Simulation summary

amorphous In-Zn-O with In:Zn = 1:2, Zn atom (bonded to 4 O; to 5 O without the defect; 3.53 Å from the defect) at interstitial H (charge -1; as a hydroxyl; nearest metals Zn at 2.7 Å, In at 2.7 Å, Zn at 2.8 Å, Zn at 3.1 Å and Zn at 3.1 Å) by r2SCAN meta-GGA (remark: not checked against measurements; a learned potential made the glass; it may ionize in a larger cell; metals trap two of the electrons, and in HSE06 such forms are almost never as stable as charge +1; includes a lasting rearrangement of the glass; without the cell's charged background, about 0.2 eV higher per unit of positive charge; with the core hole its sign may differ) → Zn 1s binding energy shift in the initial-state approximation, relative to the Zn mean in the pristine film 0.27 eV, Zn 1s binding energy shift in the initial-state approximation, relative to the same atom without the defect -0.24 eV